Computed values

wurtzite magnesia (P63mc) by r2SCAN → square root of the per-axis mean-square displacement (MSD) of Mg at 298 K 0.075 angstrom, square root of the per-axis mean-square displacement (MSD) of O at 298 K 0.077 angstrom
lithium disilicate (Ccc2) by r2SCAN (remark: signs depend on the cell's orientation) → piezoelectric charge coefficient d15 2.9 pC/N, piezoelectric charge coefficient d24 3.5 pC/N, piezoelectric charge coefficient d31 4.0 pC/N, piezoelectric charge coefficient d32 1.5 pC/N, piezoelectric charge coefficient d33 -5.7 pC/N